Calculated properties

Q: What does GLLB-SC give for ordered Mg0.5Cd0.5S0.25Se0.75 [P3m1]?
A: The computed band gap is 2.55 eV.

Q: What does DFT-LDA give for Al2B2N3As [P3m1]?
A: The computed band gap is 0.00 eV.

Q: What does HSE06 hybrid DFT give for As2S3 [P21/m]?
A: The computed band gap is 1.27 eV.
In experiments on As2S3 (amorphous), the optical gap is 2.32 eV (298 K, Tauc gap).

Task: estimate the HSE06 hybrid DFT result for InB2NSb2 [P3m1].
Answer: computed band gap 0.00 eV

Q: What does B3LYP give for ScIn3Se4Te2 [Cm] (cell parameters taken from ScSb3Se4Te2)?
A: The computed band gap is 0.95 eV.

Task: estimate the r2SCAN meta-GGA result for scandium tin oxide (ScSnO) [P4/nmm].
Answer: computed band gap 0.00 eV

Q: What does vdW-DF3-opt2 give for cesium cadmium arsenide (Cs4CdAs2) [R-3m]?
A: The computed band gap is 0.44 eV.

Task: estimate the GGA-PBEsol result for intermetallic Pd4CuIn5 [P3m1] (+1% isotropic strain within the (0001) plane).
Answer: computed band gap 0.00 eV

Q: What does PBE0@PBE give for magnesium cadmium zinc oxide (Mg2Cd3ZnO6) [P2/m] (uniaxially strained by -1.5% along [010], zero transverse strain)?
A: The computed band gap is 2.27 eV.

Task: estimate the r2SCAN meta-GGA result for hafnium oxide [Fm-3m] (cell parameters taken from NpO2).
Answer: computed band gap 3.69 eV
As measured, unstrained HfO2 (phase not stated) has a band gap of 5.8 eV (approximate value).

Task: estimate the OFR2 result for intermetallic Mn6RuPd [Pm-3] (remark: not the ground state; doubtful).
Answer: computed band gap 0.00 eV

Task: estimate the WC result for intermetallic LaPtAl2 [Cmcm].
Answer: computed band gap 0.00 eV

Task: estimate the DSH result for LiBaOH [P4/nmm].
Answer: computed band gap 4.21 eV

Q: What does BEEF-vdW give for intermetallic CaIrSn2 [Cmcm] (+4.5% [010]/[001] shear strain)?
A: The computed band gap is 0.00 eV.

Q: What does HSE06 hybrid DFT give for intermetallic CaYAu2Sn2 [P-3m1]?
A: The computed band gap is 0.00 eV.

Task: estimate the r2SCAN meta-GGA result for AgAsF4 [Pmn21].
Answer: computed band gap 2.51 eV

Task: estimate the r2SCAN meta-GGA result for Hf3SSeTe4 [P3m1] (under an applied pressure of 2 GPa).
Answer: computed band gap 0.00 eV

Task: estimate the r2SCAN meta-GGA result for intermetallic CaAuIn [Pnma].
Answer: computed band gap 0.00 eV

Task: estimate the mBEEF result for intermetallic WRu2Pt [Amm2].
Answer: computed band gap 0.00 eV

Task: estimate the HSE06 hybrid DFT result for yttrium cobalt silicide (YCo2Si2) [I4/mmm] (under an applied pressure of 20 GPa).
Answer: computed band gap 0.00 eV

Q: What does GGA-PBEsol give for Bi2CN2O2 [P-3m1] (-2.4% biaxial strain in the (10-10) plane)?
A: The computed band gap is 1.79 eV.

Q: What does DFT-LDA give for ScCuNiGe2 [I-4m2] (on the lattice of YCuNiGe2)?
A: The computed band gap is 0.00 eV.

Task: estimate the HSE06+D3(BJ) result for C10H12N2 [P21/c] (at 0.5 GPa).
Answer: computed band gap 4.99 eV

Task: estimate the HSE06 hybrid DFT result for ScTe4 [P4/mcc].
Answer: computed band gap 0.00 eV

Task: estimate the HSE06 hybrid DFT result for La8P4Se2S [C2/m] (uniaxially strained by -2.4% along [010], zero transverse strain).
Answer: computed band gap 0.00 eV

Task: estimate the SCAN+rVV10 result for intermetallic MgNi4Ga3 [R-3m] (under an applied pressure of 4 GPa).
Answer: computed band gap 0.00 eV

Task: estimate the r²SCAN+rVV10 result for vanadium nitride (V4N) [Pm-3m] (-1% isotropic strain within the (110) plane).
Answer: computed band gap 0.00 eV

Q: What does GGA-PBEsol give for V3Ni2GeSi4 [Amm2]?
A: The computed band gap is 0.00 eV.

Q: What does PBE0@PBE give for hexagonal lithium antimonide (+3.6% isotropic strain within the (0001) plane)?
A: The computed band gap is 1.70 eV.
When Li3Sb (hexagonal, P63/mmc) is measured, the band gap is 1.0 eV (n-type photocathode).

Q: What does rev-vdW-DF2 give for intermetallic AgAuNiBi [P3m1]?
A: The computed band gap is 0.00 eV.

Q: What does HISS give for C4H5BrClN3 [P-1] (+4.5% isotropic strain within the (001) plane)?
A: The computed band gap is 4.15 eV.

Task: estimate the HSE12s result for SnHfSSe3 [Pm].
Answer: computed band gap 0.27 eV